Q: What does r2SCAN give for tetragonal O₂SSeTh₂ (P4mm, tetragonal)?
A: The D_calc is 9.04 g/cc, the formation energy with respect to competing phases is 10 meV per atom and the atomization energy per atom is 7.10 eV/atom.

Task: estimate the r²SCAN+U result for orthorhombic Li₂O₃V (Imm2, orthorhombic).
Answer: D_calc 3.67 g/cc